Calculated properties

Ta2Cu3Tl3S8 (space group C2, monoclinic) / r2SCAN / E_form: -0.8 eV atom⁻¹
CaLiAs (space group Pnma, orthorhombic) / r2SCAN / mass per unit volume: 3.30 g/cm³ / ΔE vs. competing phases: -81 meV atom⁻¹ / atomization energy per atom: 3.41 eV atom⁻¹
Mn2SiB2 (space group Cmmm, orthorhombic) / r2SCAN / atomic volume: 9 A^3/atom
CdBa2TeO6 (space group R-3, rhombohedral), (10-14) surface / r2SCAN / surface energy per unit area: 1.1 J/m^2
Mg4Te3S (space group P-4m2) / r2SCAN+rVV10 / mass per unit volume: 3.51 g/cm³ / ΔE vs. competing phases: 46 meV atom⁻¹ / atomization energy per atom: 3.38 eV atom⁻¹
Rb3CuTe2 (space group R-3c) / r2SCAN+rVV10 / shear modulus of elasticity: 3 GPa / elastic modulus (E): 9 GPa
GaNaTe2 (space group I4/mcm, tetragonal), (301) surface / r2SCAN (remark: perhaps lowered by a distortion) / surface energy per unit area: 0.2 J/m^2
La5Zn2O2 (space group Ima2) / r2SCAN with the coupling to phonons / γ (r2SCAN, with SOC correction if any): 18.40 mJ/(mol K²)
CdCu2Zr (space group Fm-3m, cubic) / r2SCAN / r2SCAN-calculated λ × mean-squared phonon energy: 60 meV² / r2SCAN logarithmically averaged phonon energy ħω_log: 13.0 meV
silver bichromate (space group P-1, triclinic) / r2SCAN / mass per unit volume: 4.91 g/cm³ / ΔE vs. competing phases: -19 meV atom⁻¹ / atomization energy per atom: 4.34 eV atom⁻¹ [observed: density 4.77 g/cm³]
Zn2CdCaSe4 (space group I-4, tetragonal) / r2SCAN+rVV10 / atomic volume: 27 A^3/atom
PtGeSe (space group Pca2_1, orthorhombic), (010) surface / r2SCAN+rVV10 / surface energy per unit area: 0.9 J/m^2